HSE06 predicts that a slab cut parallel to the (112̄0) plane of RbBS₂ (about 8 Å thick, with K for the outermost Rb) has a calculated smallest direct gap of 3.882 eV.
r²SCAN predicts that Si_Ga (next to 3 As and 1 P) in In₅Ga₃PAs₇ (Pmm2, No. 25) (1 in 6) (remark: doubtful) has a substitution energy of 1.39 eV.
r2SCAN+rVV10 predicts that Mg₅Ta₄ (I4/mmm, No. 139) (remark: doubtful: it includes the strain energy of another functional's geometry) has an energy of formation of 0.18 eV/atom.
SCAN+rVV10 predicts that neutral V_Ti in Ta₂TiC₂Si (I4mm, No. 107) (30-atom cell) has a density of states within about 0.4 eV of the Fermi level of 0.408 states/eV per atom.
optPBE-vdW gives Bi_Sb (next to 1 Al and 3 In) in In₅AlAs₄Sb₂ (P1, No. 1) (1 in 4) (remark: doubtful: it includes the strain energy of another functional's geometry) a substitution energy of 0.39 eV.
r2SCAN+SOC predicts that the (110) surface of BaYIn₂ (P4/mmm, No. 123) (8.3 Å film) has a surface energy of 0.62 J/m2.
r²SCAN predicts that Cd₅SeTe₄ (I4̄m2, No. 119) has a mean electron mass of 0.09 m_e.
PBEsol predicts that neutral Na_Hg in NaBaHgBi (F4̄3m, No. 216) (32-atom cell) (remark: doubtful) has a net spin moment of the cell of 0.924 μB and a largest spin moment on one atom of 0.117 μB.
PBEsol+DMFT gives Hf₂Nb₂SeS₃Te₄ (P1, No. 1) a largest lasting moment of a d shell in the paramagnet of 0.279 μB, a largest instantaneous moment of a d shell of 1.743 μB and a mass enhancement of the quasiparticles of 1.149.
HISS gives Hf substituting for Y (5-fold site) in Y4C5 (Pbam) (1 in 16) (remark: doubtful: the cell isn't fully relaxed) a density of states within about 0.4 eV of the Fermi level of 0.210 states/eV per atom.
r²SCAN predicts that the (100) surface of LaAuZn₂Ge (I4mm, No. 107) (4.2 Å film) has a density of states within about 0.2 eV of the Fermi level of 0.707 states/eV per atom.
LDA gives the (110) surface of Na₄InBr₅ (I4/m, No. 87) (13.5 Å film) a calculated band gap of 2.57 eV.